First-principles data

DFT (r2SCAN) gives TiTa2Nb (P4/mmm) a mean Bader charge (Ti) of 0.95 e, a mean Bader charge (Ta) of -0.45 e and a mean Bader charge (Nb) of -0.06 e.

DFT (r2SCAN) predicts that Au1 Ba2 Ir1 Zn6 (Fm-3m) has a mean Bader charge (Ba) of 1.26 e, a mean Bader charge (Ir) of -1.41 e, a mean Bader charge (Au) of -1.35 e and a mean Bader charge (Zn) of 0.04 e.